Computed values

Formula, Space group, Method, Remark, Result, expt.
SmAgSe2, P3m1, r2SCAN+rVV10, -, largest principal effective mass of holes 0.91 mₑ; hole DOS mass 1.51 mₑ; separation ΔE between the top valence band and the next lower band at the hole band edge 0.00 eV; minimum VB1–VB2 splitting over states near the VBM 0.00 eV, -
KAu2Bi, P4/nmm, r2SCAN+rVV10, -, largest principal effective mass of holes 2.36 mₑ; separation ΔE between the top valence band and the next lower band at the hole band edge 0.34 eV; smallest vertical gap to the next band up among states near the conduction band edge 1.03 eV; minimum VB1–VB2 splitting over states near the VBM 0.06 eV; averaged effective mass of the heavier carrier type (electron or hole) 0.99 mₑ; e–h directional contrast 2.5, -
Ca2MnAs2, Cmc2_1, DFT-r2SCAN, -, largest principal effective mass of holes 3.81 mₑ; separation ΔE between the top valence band and the next lower band at the hole band edge 0.05 eV; smallest vertical gap to the next band up among states near the conduction band edge 0.27 eV; minimum VB1–VB2 splitting over states near the VBM 0.01 eV, -
BeCN2, Pc, r2SCAN+rVV10, -, largest principal effective mass of holes 7.57 mₑ; separation ΔE between the top valence band and the next lower band at the hole band edge 0.87 eV; smallest vertical gap to the next band up among states near the conduction band edge 4.42 eV; smallest direct gap between the top two valence bands near the band edge 0.78 eV, -
MgZnO2, Pna2_1, DFT-r2SCAN, -, largest principal effective mass of holes 4.54 mₑ; separation ΔE between the top valence band and the next lower band at the hole band edge 0.02 eV; smallest vertical gap to the next band up among states near the conduction band edge 3.88 eV; minimum VB1–VB2 splitting over states near the VBM 0.00 eV, -
Y6NiI10, P-1, r2SCAN+rVV10, -, largest principal effective mass of holes 7.65 mₑ; separation ΔE between the top valence band and the next lower band at the hole band edge 0.25 eV; smallest vertical gap to the next band up among states near the conduction band edge 0.05 eV; minimum VB1–VB2 splitting over states near the VBM 0.07 eV; energy separation between the CBM and the opposite-spin conduction band edge 0.00 eV; absolute VBM offset between spin channels 0.00 eV, -
Cs2Sn2O3, Pnma, r2SCAN+rVV10, -, largest principal effective mass of holes 6.72 mₑ; separation ΔE between the top valence band and the next lower band at the hole band edge 0.19 eV; smallest vertical gap to the next band up among states near the conduction band edge 0.00 eV; minimum VB1–VB2 splitting over states near the VBM 0.00 eV; energy separation between the CBM and the opposite-spin conduction band edge 0.00 eV; absolute VBM offset between spin channels 0.00 eV, -
NaBaSb, P-62m, r2SCAN+rVV10, -, largest principal effective mass of holes 0.89 mₑ; separation ΔE between the top valence band and the next lower band at the hole band edge 0.26 eV; smallest vertical gap to the next band up among states near the conduction band edge 0.47 eV; minimum VB1–VB2 splitting over states near the VBM 0.18 eV; energy separation between the CBM and the opposite-spin conduction band edge 0.00 eV; absolute VBM offset between spin channels 0.00 eV, -
Cs2Hg3Se4, C222, r2SCAN+rVV10, -, largest principal effective mass of holes 1.78 mₑ; separation ΔE between the top valence band and the next lower band at the hole band edge 0.25 eV; smallest vertical gap to the next band up among states near the conduction band edge 1.04 eV; minimum VB1–VB2 splitting over states near the VBM 0.15 eV, -
NbS2Cl2, C2/m, DFT-r2SCAN, -, largest principal effective mass of holes 13.38 mₑ; separation ΔE between the top valence band and the next lower band at the hole band edge 1.12 eV; smallest vertical gap to the next band up among states near the conduction band edge 0.42 eV; minimum VB1–VB2 splitting over states near the VBM 0.83 eV; energy separation between the CBM and the opposite-spin conduction band edge 0.00 eV; absolute VBM offset between spin channels 0.00 eV, -
LiBiI4, P2/c, r2SCAN+rVV10, -, largest principal effective mass of holes 3.83 mₑ; hole DOS mass 5.33 mₑ; separation ΔE between the top valence band and the next lower band at the hole band edge 0.14 eV; minimum VB1–VB2 splitting over states near the VBM 0.00 eV; average in-plane hole effective mass 1.52 mₑ, -
MgMn2As2, P-3m1, DFT-r2SCAN, -, largest principal effective mass of holes 1.72 mₑ; separation ΔE between the top valence band and the next lower band at the hole band edge 0.19 eV; smallest vertical gap to the next band up among states near the conduction band edge 0.08 eV; minimum VB1–VB2 splitting over states near the VBM 0.10 eV, -
InTe, C2/m, r2SCAN+rVV10, -, largest principal effective mass of holes 1.86 mₑ; separation ΔE between the top valence band and the next lower band at the hole band edge 0.24 eV; smallest vertical gap to the next band up among states near the conduction band edge 0.17 eV; minimum VB1–VB2 splitting over states near the VBM 0.05 eV; average in-plane hole effective mass 0.77 mₑ, "InTe (tetragonal, I4/mcm): hole mass = 0.26 m_e"
Tl2FeGaS4, C2, r2SCAN+rVV10, -, largest principal effective mass of holes 2.38 mₑ; separation ΔE between the top valence band and the next lower band at the hole band edge 0.21 eV; smallest vertical gap to the next band up among states near the conduction band edge 0.01 eV; minimum VB1–VB2 splitting over states near the VBM 0.13 eV, -
CuCd2I5, P2_1/m, r2SCAN+rVV10, or more, largest principal effective mass of holes 50 mₑ, -
Cd3In2Te6, R3, DFT-r2SCAN, -, largest principal effective mass of holes 1.612 mₑ; separation ΔE between the top valence band and the next lower band at the hole band edge 0.03 eV; averaged effective mass of the heavier carrier type (electron or hole) 1.14 mₑ, -
Sb2AsS2, C2/m, r2SCAN+rVV10, -, largest principal effective mass of holes 0.78 mₑ; separation ΔE between the top valence band and the next lower band at the hole band edge 0.62 eV; smallest vertical gap to the next band up among states near the conduction band edge 0.52 eV; minimum VB1–VB2 splitting over states near the VBM 0.54 eV; average in-plane hole effective mass 0.37 mₑ, -
MgCdCl4, R-3m, DFT-r2SCAN, -, largest principal effective mass of holes 9.09 mₑ; separation ΔE between the top valence band and the next lower band at the hole band edge 0.00 eV; smallest vertical gap to the next band up among states near the conduction band edge 1.77 eV; minimum VB1–VB2 splitting over states near the VBM 0.00 eV; r2SCAN hole effective mass averaged in the layer plane 4.22 mₑ, -
In2Te5(I), -, r2SCAN+rVV10, -, largest principal effective mass of holes 2.75 mₑ; separation ΔE between the top valence band and the next lower band at the hole band edge 0.42 eV; smallest vertical gap to the next band up among states near the conduction band edge 0.00 eV; minimum VB1–VB2 splitting over states near the VBM 0.00 eV; average in-plane hole effective mass 0.52 mₑ, -
CaSc2O4, Fd-3m, DFT-r2SCAN, -, largest principal effective mass of holes 1.88 mₑ; separation ΔE between the top valence band and the next lower band at the hole band edge 0.00 eV; smallest vertical gap to the next band up among states near the conduction band edge 0.00 eV; minimum VB1–VB2 splitting over states near the VBM 0.00 eV; energy separation between the CBM and the opposite-spin conduction band edge 0.00 eV; absolute VBM offset between spin channels 0.00 eV, -
Ga2AsSeCl, Pmn2_1, DFT-r2SCAN, or more, largest principal effective mass of holes 50 mₑ, -
Sr4PbSn, P2_1/m, r2SCAN+rVV10, -, largest principal effective mass of holes 1.82 mₑ; separation ΔE between the top valence band and the next lower band at the hole band edge 0.28 eV; smallest vertical gap to the next band up among states near the conduction band edge 0.28 eV; minimum VB1–VB2 splitting over states near the VBM 0.18 eV; averaged effective mass of the heavier carrier type (electron or hole) 0.37 mₑ; e–h directional contrast 49.3, -
BaZnO2, Cmcm, DFT-r2SCAN, -, largest principal effective mass of holes 26.24 mₑ; separation ΔE between the top valence band and the next lower band at the hole band edge 0.40 eV; smallest vertical gap to the next band up among states near the conduction band edge 1.84 eV; minimum VB1–VB2 splitting over states near the VBM 0.33 eV; energy separation between the CBM and the opposite-spin conduction band edge 0.00 eV; absolute VBM offset between spin channels 0.00 eV, -
Tl2SrHfS4, C2/c, r2SCAN+rVV10, -, largest principal effective mass of holes 0.62 mₑ; separation ΔE between the top valence band and the next lower band at the hole band edge 0.83 eV; smallest vertical gap to the next band up among states near the conduction band edge 0.00 eV; minimum VB1–VB2 splitting over states near the VBM 0.73 eV, -